Computed values

crystal; symmetry; system; theory; E_surf [J/m2]
orthorhombic In4CuEu; Cmcm; (010) slab, terminated by half a plane of In over In; DFT (r2SCAN); 0.80
triclinic Cr2CuO6; P-1; (01-1) slab, terminated by O over Cr; DFT (r2SCAN); 0.35
orthorhombic ScSe5; Cmcm; (001) slab, terminated by Se over Se and ScSe; r2SCAN+rVV10; 0.50
orthorhombic potassium permanganate (KMnO4); Pnma; (100) slab, terminated by KO over O; DFT (r2SCAN); 0.22
monoclinic ZnPd2Mg8; C2/m; (100) slab, terminated by half a plane of Zn over Mg; DFT (r2SCAN); 0.99
cubic CdNi4Lu; F-43m; (100) slab, terminated by half a plane of Cd over 2 Ni; DFT (r2SCAN); 2.00
orthorhombic SnPtSe; Pca2_1; (100) slab, terminated by SnSe over 2 Pt; DFT (r2SCAN); 1.04
monoclinic lithium azide (LiN3); C2/m; (31-1) slab, terminated by N over LiN; DFT (r2SCAN); 0.25